Computed values

[rev-vdW-DF2] ZrO2(001) (monoclinic, hydroxylated, 7.5 bridging OH/nm²), band of the O-H stretch of weakly hydrogen-bonded OH bonded to two Zr (one mode per cell) at the reacting site after the step O-H* + MoO2Cl2 → O-MoO2Cl* + HCl, cell area 1.1 nm² (remark: the product may have lower forms): avg. bond length (stretching bonds) = 0.977 angstrom
[r2SCAN+rVV10] SiO2(101) (α-cristobalite, 4.9 single silanols/nm²), band of the Si-O stretch of OH bonded to Si (mixed with the motion of the slab's own bonds; one mode per cell) at the reacting site before the step La-O-H* + Hf(NMe2)4 → La-O-Hf(NMe2)3* + HNMe2 (earlier: LaCp3 binds at O-H and loses Cp as CpH, then H2O replaces the grafted group's Cp with OH, releasing CpH (twice)), cell area 1.6 nm² (remark: other bonds also changed, which the equation doesn't show): avg. bond length (stretching bonds) = 1.617 angstrom, Cartesian interatomic force constant along the bond = 28.8 eV/Å², participation of the named motion in the band = 70 %
[rev-vdW-DF2] adsorbate-free Ru(0001), band of the antisymmetric N-H stretch of NH2 bonded to two Ru (2 modes per cell) at the reacting site after the step N2H4 → NH2* + NH2* (N2H4 dissociates at its N-N bond), cell area 1.0 nm² (remark: the product may have lower forms): avg. bond length (stretching bonds) = 1.027 angstrom
[r2SCAN+rVV10] hydroxylated α-Al2O3(0001) surface with 15.3 bridging OH groups per nm², band of the O-H stretch of OH bonded to two Al (the higher in wavenumber of 2 such; 2 modes per cell) at the reacting site before the step O-H* + Ru(EtCp)2 → O-Ru(EtCp)* + EtCpH, cell area 1.4 nm²: avg. bond length (stretching bonds) = 0.957 angstrom, Cartesian interatomic force constant along the bond = 51.1 eV/Å²
[rev-vdW-DF2] H-terminated Si(110) (apart from the reaction site), band of the antisymmetric Ge-H stretch of GeH3 bonded to Ge (2 modes per cell) at the reacting site after the step Ge2H6(g) → GeH3* + GeH3* (at two bonded surface atoms (bare Ge and bare Ge)), cell area 1.3 nm² (remark: the product may have lower forms): avg. bond length (stretching bonds) = 1.544 angstrom
[rev-vdW-DF2] bare GaN(10-10), band of the symmetric C-H stretch of CH3 bonded to N (8 modes per cell) at the reacting site after the step Hf(NMe2)4 → Hf(NMe2)3* + NMe2*, 1.0 nm² cell (remark: the product may have lower forms): avg. bond length (stretching bonds) = 1.108 angstrom
[GGA-PBEsol] OH-terminated amorphous InGaZnO4 (6.9 OH nm⁻²), band of the O-H stretch of OH bonded to Ga and In (one mode per cell) at the reacting site before the step O-H* + MoO2Cl2 → O-MoO2Cl* + HCl, cell area 1.2 nm² (remark: one small patch, and a learned potential made the glass): avg. bond length (stretching bonds) = 0.975 angstrom
[r2SCAN+rVV10] adsorbate-free Al(111), band of the symmetric Al-Mo stretch of Mo bonded to four Al, two Cl and O (mixed with the motion of the slab's own bonds; Mo-Cl stretch of Cl bonded to Mo; one mode per cell) at the reacting site after the step MoO2Cl2 → MoOCl2* + O*, cell area 1.1 nm² (remark: the product may have lower forms): avg. bond length (stretching bonds) = 2.614 angstrom, Cartesian interatomic force constant along the bond = 4.8 eV/Å²
[r2SCAN+rVV10] adsorbate-free Co(0001), band of the symmetric Co-F stretch of F bonded to two Co and Mo (mixed with the Mo-F stretch of F bonded to two Co and Mo; 2 modes per cell) at the reacting site after the step MoF6 → MoF5* + F*, cell area 0.8 nm² (remark: the product may have lower forms): avg. bond length (stretching bonds) = 2.108 angstrom, Cartesian interatomic force constant along the bond = 2.5 eV/Å², participation of the named motion in the band = 59 %
[r2SCAN+rVV10] H-saturated Ge(100)-2×1 (two H per dimer, one on each Ge), band of the antisymmetric N-C stretch of CH3 bonded to N (one mode per cell) at the reacting site after the step Ge-H* + SiMe3(NMe2) → Ge-NMe2* + SiHMe3, cell area 1.3 nm² (remark: the product may have lower forms): avg. bond length (stretching bonds) = 1.453 angstrom, Cartesian interatomic force constant along the bond = 20.1 eV/Å²
[rev-vdW-DF2] β-Si3N4(0001) with 6.0 OH/nm² and 6.0 NH/nm², band of the O-H stretch of hydrogen-bonded OH bonded to Si (4 modes per cell) at the reacting site before the step O-H* + Hf(NMe2)4 → O-Hf(NMe2)3* + HNMe2, cell area 1.5 nm²: avg. bond length (stretching bonds) = 0.984 angstrom
[r2SCAN+rVV10] bare anatase TiO2(101) surface, band of the symmetric Mo-O stretch of O bonded to Mo and Ti (one mode per cell) at the reacting site after the step MoO2Cl* → MoO2* + Cl* (earlier: MoO2Cl2 dissociates at its bond to Cl), cell area 1.2 nm² (remark: the product may have lower forms): avg. bond length (stretching bonds) = 1.799 angstrom, Cartesian interatomic force constant along the bond = 27.8 eV/Å², participation of the named motion in the band = 75 %